Crystal; Space group; Method; Magnetic moment [Bohr magnetons per atom]
NaRaP; P63/mmc; r2SCAN+rVV10; 0.00
cubic InKO₂; Fd3̄m, no. 227; r²SCAN; 0.00
CrB-type YSi; -; r²SCAN; 0.00
Mn13ZnSi21P; C2; r²SCAN; 0.00
cubic TiZrBa₂O₆; Fm3̄m, no. 225; r²SCAN; 0.00
hexagonal Os₄RuFe; P6̄m2, no. 187; r²SCAN; 0.00
NaCuO; Cmcm; rev-vdW-DF2; 0.00
tetragonal Rh₂LaSi₂; I4/mmm, no. 139; GGA-PBEsol; 0.00
monoclinic CaCl₂O₄; C2/m, no. 12; r2SCAN+rVV10; 0.00
tetragonal SnCaAs; P4/nmm, no. 129; r²SCAN; 0.00
SrAl6Si4; R-3c; GGA-PBEsol; 0.00
orthorhombic NiBaO₂; Cmcm, no. 63; r2SCAN+rVV10; 0.00
trigonal La₂AsH₃; P3̄m1, no. 164; r²SCAN; 0.00
monoclinic Li₄BH₄Cl₃; Cc, no. 9; GGA-PBEsol; 0.00
cubic NaKSiF₆; F4̄3m, no. 216; r²SCAN; 0.00
tetragonal BiAsO₃; P4₁, no. 76; GGA-PBEsol; 0.00
monoclinic Pt₃Ni₃Ta₂; P2₁/m, no. 11; r²SCAN; 0.00
tetragonal IrNi₂Zr; P4/mmm, no. 123; r²SCAN; 0.11
tetragonal MgCaGe; P4/nmm, no. 129; r²SCAN; 0.00
monoclinic HfK₂S₂F₂; C2/m, no. 12; r²SCAN; 0.00
orthorhombic Ni₃Si₆As₂P₇; Imm2, no. 44; r²SCAN; 0.00
rhombohedral Ir₂Y₃LiI₂; R3̄m, no. 166; r2SCAN+rVV10; 0.00
NaY4Se5; R-3m; r2SCAN+rVV10; 0.00
rhombohedral AgScC₂O₆; R3̄, no. 148; r2SCAN+D4; 0.00